DFT results

[LAK] titanium orthosilicate (TiSiO₄) (I4₁/a): calculated smallest direct gap = 3.139 eV
[HSE] NaScSe2 (I-42d): calculated smallest direct gap = 3.780 eV
[HSE06+D3(BJ)] Sn₄SSe₇ (P3m1): calculated smallest direct gap = 1.640 eV
[DD-RSH-CAM+SOC] SrPbWMoO₈ (I4̄), fixed BaSrWMoO₈ cell: calculated smallest direct gap = 6.086 eV
[HSE] AgAuCuVTe₄ (P222): calculated smallest direct gap = 1.216 eV
[DSH] rock-salt lead(II) telluride (Fm3̄m), +1.5% axial strain in the [110] direction: calculated smallest direct gap = 0.985 eV; vs experiment: unstrained PbTe (rocksalt, Fm-3m): smallest direct gap = 0.32 eV (300 K)
[HSE] Ge₃SiO₈ (Pmmm): calculated smallest direct gap = 4.378 eV
[DFT-LDA] hafnium tin oxide (HfSnO₄) (I4̄m2): calculated smallest direct gap = 3.400 eV
[GW (G0W0 from r2SCAN)] magnesium hafnium oxide (Mg₂HfO₄) (C2/m): calculated smallest direct gap = 6.054 eV
[r2SCAN+D3(BJ)] cesium iodide (CsI₂) (C2/m): calculated smallest direct gap = 1.887 eV
[HSE] lanthanum palladium antimonide (LaPdSb) (F4̄3m), fixed ErPdSb cell: calculated smallest direct gap = 1.460 eV
[EV93] Ga₂TaAsO₈ (Cmmm), biaxially strained by -3.6% in the (010) plane, cell otherwise fixed: calculated smallest direct gap = 2.279 eV
[HSE] RuGa₂ intermetallic (Fddd), pressurized to 1.5 GPa: calculated smallest direct gap = 1.532 eV
[HSEsol+SOC] BAl₃P₂Sb₂ (Cm) (remark: doubtful): calculated smallest direct gap = 0.296 eV
[HLE17] YTlS2 (R-3m): calculated smallest direct gap = 3.011 eV
[MS-B86bl] sodium indium tin fluoride (NaInSnF₆) (P312): calculated smallest direct gap = 3.773 eV